Computed values

We ran PBEsol on GdCo2Ge2 (I4/mmm) (on the lattice of NpCo2Ge2) and found that its magnetic moment is 1.42 μB per atom. We ran PET-OMAD-S (machine-learned potential) on rhombohedral As2BaNb (R-3m, no. 166) and found that its shear modulus (Hill average) is 43.34 GPa, its Young's modulus (Hill average) is 110.0 GPa, its elastic constant C11 is 127.3 GPa, its elastic constant C12 is 36.48 GPa, its elastic constant C13 is 63.63 GPa and its elastic constant C33 is 139.2 GPa. When orthorhombic ordered Hf0.5Ti2.5GaO (Amm2, no. 38) is calculated with SCAN+rVV10 (remark: doubtful: it includes the strain energy of another functional's geometry), the formation energy is -1.51 eV per atom. When tetragonal FeGe2Mn (P4/mmm, no. 123) (under biaxial strain of -2.25% in the (100) plane) is calculated with PBEsol+SOC, the density of states within about 0.2 eV of the Fermi level is 0.733 states/eV per atom, the largest spin moment on one atom is 0.724 μB and the largest orbital moment on one atom, in size is 0.014 μB.